r2SCAN gives an O atom (bonded to 3 Ga; 3.00 Å from the defect) at an O vacancy holding one H (charge +1; as H on metal; the missing O was bonded to 2 In, 1 Ga and 1 Zn; nearest metals In at 2.1 Å, Zn at 2.2 Å, Ga at 2.2 Å, In at 2.8 Å and Ga at 3.3 Å) in InGaZnO₄ (amorphous, quench rate = 3 K/ps) (remark: such values missed their lab check; a learned potential made the glass; includes a lasting rearrangement of the glass) a C_Q(¹⁷O) of 3.58 MHz and a η_Q of 0.34.